Simulation summary

When NiCp2 adsorbed on bare TiN(100) (adsorbed without dissociation, 0.86/nm²) is calculated with r2SCAN+rVV10 (remark: at best metastable, as a reacted form is lower in r2SCAN+rVV10), the shortest C-Ti bond length between adsorbate and surface is 2.89 Å and the maximum change in Ni–C bond length upon adsorption is 0.050 Å.